| compound | symmetry | system | method | remark | result |
|---|---|---|---|---|---|
| WSeTe | P63mc | - | rev-vdW-DF2 | - | hole eff. mass (directional harmonic avg.) 1.023 mₑ |
| Bi4S5Te | C2/m | - | PBE+D3 | - | hole eff. mass (directional harmonic avg.) 0.416 mₑ |
| ordered RbCd0.5Hg0.5F3 | Fm-3m | - | WC | doubtful | hole eff. mass (directional harmonic avg.) 0.858 mₑ |
| ordered In0.5Ga0.5S | P63mc | - | PBE+D3(BJ) | - | hole eff. mass (directional harmonic avg.) 0.308 mₑ |
| NaLi2N3O6 | Imm2 | - | r²SCAN | doubtful | hole eff. mass (directional harmonic avg.) 2.996 mₑ |
| SnHgSe2 | Cm | sheet, 2 layers thick | PBE+D3 | - | hole eff. mass (directional harmonic avg.) 1.574 mₑ |
| Li2NbBiO6 | R-3 | - | GGA-PBE | - | hole eff. mass (directional harmonic avg.) 2.230 mₑ; modulus of rigidity (Hill average) 74.20 GPa; VRH Young's modulus 184.2 GPa; C11 217.2 GPa; C12 53.08 GPa |
| Cs3RbH4 | Pm-3m | - | GGA-PBE | - | hole eff. mass (directional harmonic avg.) 0.640 mₑ |
| Hf2ZrS4Te2 | C2/m | sheet, thickness 1 layer | r²SCAN+D3(BJ) | - | hole eff. mass (directional harmonic avg.) 0.249 mₑ |
| BN | P-6m2 | - | rev-vdW-DF2 | doubtful | hole eff. mass (directional harmonic avg.) 0.920 mₑ |
| BiSbNb2Cl16 | C2 | - | PBE+D3(BJ) | - | hole eff. mass (directional harmonic avg.) 1.926 mₑ; ΔE_mix vs. P2 BiNbCl8 and P2 SbNbCl8 0.054 meV atom⁻¹ |
| Sn3S2Se4 | Cm | - | r²SCAN+rVV10 | - | hole eff. mass (directional harmonic avg.) 0.671 mₑ |
| Ga3P3H2 | R3m | - | LDA | - | hole eff. mass (directional harmonic avg.) 0.298 mₑ |
| ZrSn2S6 | C2/m | sheet, thickness 1 layer | LDA | - | hole eff. mass (directional harmonic avg.) 0.305 mₑ |
| WSSe | R3m | sheet, thickness 1 layer | GGA-PBE | - | hole eff. mass (directional harmonic avg.) 0.475 mₑ |
| InAl2AsSb2 | Cm | - | r²SCAN | doubtful | hole eff. mass (directional harmonic avg.) 0.172 mₑ |
| In3Se2S | Cm | - | PBE+D3(BJ) | - | hole eff. mass (directional harmonic avg.) 0.177 mₑ |
| ordered Sb2Se1.5Te1.5 | Pm | - | LDA | - | hole eff. mass (directional harmonic avg.) 0.350 mₑ |
| ScGa3O6 | R3 | - | WC | - | hole eff. mass (directional harmonic avg.) 1.961 mₑ |
| ordered W0.5Mo0.5SSe | Cm | sheet, 3 layers thick | r²SCAN+D3(BJ) | - | hole eff. mass (directional harmonic avg.) 1.112 mₑ |
| TlInTe5 | I-4 | - | GGA-PBEsol | - | hole eff. mass (directional harmonic avg.) 0.209 mₑ; modulus of rigidity (Hill average) 14.28 GPa; VRH Young's modulus 34.61 GPa; max. Γ phonon freq. (computed cell) 173.6 cm^-1; ΔE_mix vs. I4/m In2Te5 and I4/m Tl2Te5 1.170 meV atom⁻¹; isotropic Poisson ratio (VRH) 0.212 |
| In2ScGaAl4O12 | P1 | - | r²SCAN | doubtful: two programs disagree under PBEsol | hole eff. mass (directional harmonic avg.) 5.746 mₑ |
| SnPtSSe3 | C2/m | - | GGA-PBE | - | hole eff. mass (directional harmonic avg.) 0.313 mₑ |
| SnHfO3 | R-3 | - | rev-vdW-DF2 | - | hole eff. mass (directional harmonic avg.) 0.578 mₑ |